[HSE06 on r2SCAN geometries] amorphous In-Ga-Zn oxide (In:Ga:Zn = 1:3:2), O atom (bonded to 1 In and 2 Ga; 2.94 Å from the defect) at an O vacancy holding two H (charge 0; as two H on metals; the missing O was bonded to 2 In, 1 Ga and 1 Zn; nearest metals In at 1.6 Å, Ga at 1.8 Å, Zn at 2.7 Å, In at 3.3 Å and Ga at 3.8 Å) (remark: such values missed their lab check; a learned potential made the glass; the structure isn't a minimum in HSE06; includes a lasting rearrangement of the glass): quadrupole coupling C_Q of ¹⁷O = 4.56 MHz
[HSE06//r2SCAN+rVV10] monolayer MoS2 with O_S substitutions at a density of 11.5 nm⁻², reaction S(surface) + 1/2 O2(g) → O(surface) + 1/2 S2(g), A = 1.40 nm² per surface cell (remark: not checked against measurements): mean reaction energy (from zero up to this coverage) = 0.01 eV
[rev-vdW-DF2//r2SCAN+rVV10] Si(100)-(2×1):OH,H (one pair per dimer, OH confined to one side of the dimer row), bis(ethylcyclopentadienyl)ruthenium adsorbed on a full inhibitor layer of (dimethylamino)trimethylsilane (bound by SiMe3(NMe2) + H* → SiC3H9* + C2H7N; 3.4 per nm²), slab cell with a surface area of 1.18 nm² (remark: not checked against measurements; crowded by its periodic images): molecular adsorption energy (negative if bound) = -0.60 eV
[rev-vdW-DF2] the reaction Rh(CH2CHCH2)(CO)2* + O* → Rh(CH2CHCH)(CO)2* + OH* on Rh(111) (remark: this method missed its lab check): activation barrier from the separately adsorbed reactants = 1.43 eV
[PBE0-D3(BJ)//ωB97X-D3(BJ)] gaseous Hf(OH), name: hydroxohafnium (remark: not checked against measurements; not a one-electron transition, so may not be a spectrum's first strong band; more diffuse functions might bind the anion more; the ion is at best metastable): anion vertical detachment energy = 0.17 eV
[PBEsol] W [Im-3m], jump of one solute Pt atom into a neighboring W vacancy, 2.74 Å jump with fractional vector 0.5, 0.5, 0.5 (remark: not checked against measurements): energy barrier = 0.88 eV
[transition-state theory on r2SCAN+rVV10] amorphous SiO2 with 4.1 OH per nm², reaction O-H* + Ru(chd)(CO)3 → O-Ru(CO)3(chd·H)* (Ru(chd)(CO)3 = tricarbonyl(1,3-cyclohexadiene)ruthenium), 1.45 nm² cell, gas at 10 Pa (remark: this method missed its lab check on sticking probabilities; an approximate top, which may be no true saddle; one patch of a glass that a learned potential made; the product can fall back, so it assumes a further step that takes 1 s; the slab has a lower form): log10 of the net rate per site in s⁻¹, ignoring competing reactions (150 °C) = -8.2, log10 of the net rate per site in s⁻¹, ignoring competing reactions (250 °C) = -9.6, log10 of the net rate per site in s⁻¹, ignoring competing reactions (350 °C) = -10.5, log10 of the net rate per site in s⁻¹, ignoring competing reactions (450 °C) = -11.2
[PBEsol] alpha-cobalt, interstitial He diffusion, path: the lowest for long-range travel (remark: a rival form or path lies close; the same calculation in RPBE missed its lab check): lowest principal value of the saddle's elastic dipole less the ground state's orientation average (positive if it expands the crystal) = -1.9 eV, middle principal value of the saddle's elastic dipole less the ground state's orientation average (positive if it expands the crystal) = 0.3 eV, highest principal value of the saddle's elastic dipole less the ground state's orientation average (positive if it expands the crystal) = 4.4 eV
[RPBE on r2SCAN+rVV10 geometries] polar tetragonal (P4mm) KNbO3(001) slab between the (001) faces of two short-circuited aluminum electrodes, 16 cation planes thick, ending in NbO2 below and KO above, fcc Al strained to fit the film, abrupt single-domain model (remark: not checked against measurements; an electrode reconstructed): energy difference between the polarities (polarized up minus down) = -0.12 J/m²
[HSE06//r2SCAN+rVV10] Si0.5Ge0.5(100)-(2×1), with one H on each dimer atom, after replacing 4.9 H per nm² by Br, 1.23 nm² cell (remark: one random arrangement of the alloy; r2SCAN+rVV10 missed its lab check on level shifts): shift of the vacuum level from the unmodified surface (against the potential deep in the slab) = 0.93 eV
[transition-state theory on r2SCAN+rVV10] bare Ru(0001), reaction HfCp(NMe2)3 → Hf(C5H5)(NMe2)2* + NMe2* (HfCp(NMe2)3 = (cyclopentadienyl)tris(dimethylamido)hafnium) at a full inhibitor layer of CF3COOH (bound by CF3COOH → C2O2F3* + ½ H2; 6.3 per nm²), less one molecule per cell,, 1.57 nm² cell, gas at 10 Pa (remark: not checked against measurements; an unconfirmed saddle; the adsorbed precursor is ionized, so this holds only at about one per cell; the inhibitors move aside, over an unknown barrier; with estimated vibrations): log10 of the prefactor of the reaction from the adsorbed state in s⁻¹ (250 °C) = 8.4, log10 of the rate constant of the reaction from the adsorbed state in s⁻¹ (250 °C) = -6.0
[ωB97M-V//ωB97X-D3(BJ)] the gas-phase reaction HCl + cyclo[NHSiH2NHSiH2] → NH2SiH2NHSiH2Cl, second reactant: a molecular model of a silazane ring of two Si; surface modeled: silicon nitride (remark: not checked against measurements; a structure keeps a stray imaginary mode): reaction enthalpy at 298 K = -133.0 kJ/mol, Gibbs energy of reaction at 100 °C and 1 bar = -91.2 kJ/mol, Gibbs energy of reaction at 200 °C and 1 bar = -79.5 kJ/mol, Gibbs energy of reaction at 300 °C and 1 bar = -67.8 kJ/mol, Gibbs energy of reaction at 400 °C and 1 bar = -56.0 kJ/mol